SrSe (space group Fm-3m), with the lattice vectors of CaSe | PBEsol | mean distance to the nearest neighbour: 2.938 Å | mean distance from the Sr site to its 6 nearest neighbours: 2.938 Å
TiO2 (space group Pca21), with the lattice vectors of HfO2 | PBEsol (remark: doubtful) | mean distance to the nearest neighbour: 1.872 Å | mean distance from the Ti site to its 7 nearest neighbours: 2.140 Å
MnP-type ZrTe (space group Pnma), +1% uniaxial strain along [100], other dimensions held | PBE | mean distance to the nearest neighbour: 2.891 Å | shortest distance from Zr to its first shell of neighbours: 2.891 Å | longest distance from Zr to its first shell of neighbours: 3.255 Å
Ga2TeS (space group Ima2), +1.5% (001) biaxial strain, out-of-plane dimension fixed | PBE | mean distance to the nearest neighbour: 2.632 Å | shortest distance from S to its first shell of neighbours: 2.341 Å | longest distance from S to its first shell of neighbours: 2.341 Å
hexagonal Pt2Si, +2.4% (0001) biaxial strain, out-of-plane dimension fixed | PBEsol | mean distance to the nearest neighbour: 2.429 Å | shortest distance from Pt to its first shell of neighbours: 2.397 Å | longest distance from Pt to its first shell of neighbours: 2.938 Å
Si6Ge5Sn (space group Cm), +4.5% shear strain between [010] and [100] | PBE | mean distance to the nearest neighbour: 2.412 Å | shortest distance from Sn to its first shell of neighbours: 2.543 Å | longest distance from Sn to its first shell of neighbours: 2.644 Å
InAu2Tm (space group Fm-3m), with the lattice vectors of TmCu2In | PBEsol | mean distance to the nearest neighbour: 2.826 Å | mean distance from the Au site to its 8 nearest neighbours: 2.826 Å
W4Se7Te (space group P3m1), -3.6% biaxial strain in the (0001) plane, other dimensions held | PBE+D3(BJ) | mean distance to the nearest neighbour: 2.530 Å | shortest distance from Se to its first shell of neighbours: 2.509 Å | longest distance from Se to its first shell of neighbours: 2.517 Å
GeSi2N4 (space group P21/m), -3.6% (001) biaxial strain, out-of-plane dimension fixed | PBEsol | mean distance to the nearest neighbour: 1.718 Å | shortest distance from Si to its first shell of neighbours: 1.703 Å | longest distance from Si to its first shell of neighbours: 1.716 Å
CrSSe (space group P3m1), -4.5% (0001) biaxial strain, out-of-plane dimension fixed | rev-vdW-DF2 | mean distance to the nearest neighbour: 2.341 Å | shortest distance from Se to its first shell of neighbours: 2.467 Å | longest distance from Se to its first shell of neighbours: 2.467 Å
MnCdCl4, 2D sheet, under an in-plane biaxial strain of +2.4% | PBEsol | mean distance to the nearest neighbour: 2.555 Å | height between the outermost atoms: 2.744 Å | shortest distance from Mn to its first shell of neighbours: 2.535 Å | longest distance from Mn to its first shell of neighbours: 2.549 Å
W3Ta3N4 (space group P4mm), +1% strain along [110], no Poisson relaxation | r2SCAN | mean distance to the nearest neighbour: 2.187 Å | shortest distance from N to its first shell of neighbours: 2.171 Å | longest distance from N to its first shell of neighbours: 2.294 Å